Simulation summary

At the SOGGA level, Rh at the Cu position in tetragonal CaCuO$_2$ in P4/mmm (1 of 8 replaced) (remark: doubtful: it includes the strain energy of another functional's geometry) shows a ΔE$_{sub}$ of 0.95 eV. At the SCAN+rVV10 level, Zr at the La position (6-fold site) in tetragonal La$_3$Al$_2$ in P4/mbm (1 of 18 replaced) (remark: doubtful: it includes the strain energy of another functional's geometry) shows a ΔE$_{sub}$ of 0.60 eV. At the SCAN+rVV10 level, Ag substituting for Rh in MnFeRh4Al2 in P4/mmm (1 in 16) (remark: doubtful: it includes the strain energy of another functional's geometry) shows a ΔE$_{sub}$ of 2.11 eV. At the hybrid DFT (HSE06) level, Ru at the Cu position in tetragonal Cu$_2$ZnSnSe$_4$ in I-42m (1 of 8 replaced) (remark: doubtful: it includes the strain energy of another functional's geometry) shows a ΔE$_{sub}$ of 1.90 eV. According to hybrid DFT (HSE06), Ni at the Ta position in D022 TaPd$_3$ (1 of 9 replaced) has a ΔE$_{sub}$ of 1.47 eV. At the PET-OMat-S (machine-learned potential) level, P substituting for S (site 4 of 4) in Hg2ZnS2Se in Cm (1 in 12) shows a ΔE$_{sub}$ of 1.23 eV. According to MACE-MPA-0 (machine-learned potential), C substituting for N in AcZn2PN4 in I-42m (1 in 16) has a ΔE$_{sub}$ of 2.64 eV. At the hybrid DFT (HSE06) level, B substituting for C in Nb2C in Pnma (1 in 8) shows a ΔE$_{sub}$ of 0.98 eV. According to r²SCAN+D3(BJ)-ATM, N at the O position (5-fold site) in monoclinic Sr$_2$ZnTeO$_6$ in C2/m (1 of 24 replaced) has a ΔE$_{sub}$ of 5.09 eV. At the SCAN+rVV10 level, Al at the In position in orthorhombic InGaSb$_2$ in Pmc2$_1$ (1 of 8 replaced) (remark: doubtful: it includes the strain energy of another functional's geometry) shows a ΔE$_{sub}$ of -0.06 eV. At the DFT (PBEsol) level, Ni at the Fe position in tetragonal ScFeAl$_5$ in P4/mmm (1 of 4 replaced) shows a ΔE$_{sub}$ of -0.67 eV. According to MACE-MPA-0 (machine-learned potential), Zn at the Ga position in tetragonal LaRh$_2$GaGe in I4mm (1 of 5 replaced) has a ΔE$_{sub}$ of 0.72 eV.